When BaMnUO6 (P312) is calculated with r2SCAN+U, the net spin moment is 0.33 μB/atom.
We ran DFT-r2SCAN on Zr6MnAu (I4/mmm, #139) and found that its net spin moment is 0.30 μB/atom.
We ran DFT-r2SCAN on Gd3Tl5 (Cmcm, #63) and found that its net spin moment is 0.00 μB/atom.
We ran DFT-r2SCAN on LaNpO2Te (Cmcm, #63) and found that its net spin moment is 0.80 μB/atom.